DFT results

crystal, system, method, remark, result
"brookite TiO2(100) (Pbca, free-standing slab, 6 cation layers)", "indices based on a 9.2 × 5.4 × 5.1 Å unit cell, -2% in-plane biaxial strain, no adsorbates", r2SCAN+rVV10, not checked against measurements, "mean bond length in cation layer 1 (counted from the surface, mean of both faces) 1.851 Å; mean bond length in cation layer 2 (counted from the surface, mean of both faces) 1.931 Å; mean bond length in cation layer 3 (counted from the surface, mean of both faces) 1.934 Å"
an O vacancy in amorphous Ga2O3, -, HISS, a learned potential made the glass; not checked against measurements; in r2SCAN it would probably ionise first at most sites; a larger cell would probably lower r2SCAN's barrier at most sites, "standard deviation over sites of the lowest single-hop barrier (charge 0, the vacancy moves) 0.77 eV"